DFT results

Calculations on Ag₂LiRhH₆ in #225 with RPA@r2SCAN yield an energy of formation of 0.05 eV/atom. Calculations on Ti₂CN₄ in #164 with GGA-PBEsol yield an energy of formation of -0.97 eV/atom. Calculations on RbK₂H₃ in #71 with r²SCAN yield an energy of formation of -0.22 eV/atom. Calculations on Zr₂Br₅Cl in #38 with MS1 (remark: doubtful: it includes the strain energy of another functional's geometry) yield an energy of formation of -1.59 eV/atom. With GGA-PBEsol, we obtain for BaSrSn2Se6 in Amm2 an energy of formation of -1.01 eV/atom. Calculations on In4SnSb in P4/mmm with MS-PBEl (remark: doubtful: it includes the strain energy of another functional's geometry) yield an energy of formation of 0.04 eV/atom. With GGA-PBEsol, we obtain for WMoRu3Ag3 in Amm2 an energy of formation of 0.39 eV/atom. With mBEEF, we obtain for AcZn₂VN₄ in #121 (remark: doubtful: it includes the strain energy of another functional's geometry) an energy of formation of -0.73 eV/atom. With HSE, we obtain for WFeCoSi in #216 an energy of formation of 0.03 eV/atom. With DFT-LDA, we obtain for Zr₈Fe₃Ge in #89 (remark: doubtful: it includes the strain energy of another functional's geometry) an energy of formation of -0.25 eV/atom. With DFT-LDA, we obtain for Ru₂TiMoSi₄ in #6 (remark: doubtful: it includes the strain energy of another functional's geometry) an energy of formation of -0.48 eV/atom. With rVV10, we obtain for Sb₄S₃SeTe₂ in #160 an energy of formation of -0.24 eV/atom. Calculations on W₂NbS₃Se₃ in #8 with SCAN+rVV10 (remark: doubtful: it includes the strain energy of another functional's geometry) yield an energy of formation of -0.83 eV/atom. With HSE, we obtain for LiHfNO in #59 an energy of formation of -2.33 eV/atom. Calculations on BaYCa₂Pt in #123 with r2SCAN-L yield an energy of formation of -0.46 eV/atom. With r2SCAN+rVV10, we obtain for In₄PAs₂Sb in #25 (remark: doubtful: it includes the strain energy of another functional's geometry) an energy of formation of -0.29 eV/atom.